First-principles data

compound; space group; functional; lattice constant a [Å]; experiment
L12 Mn3Ir; -; rev-vdW-DF2; 3.655; a = 3.794 Å (γ', ordered Cu3Au type)
K2S; Fm-3m; AM05; 7.407; a = 7.39 Å (fluorite, X-ray diffraction)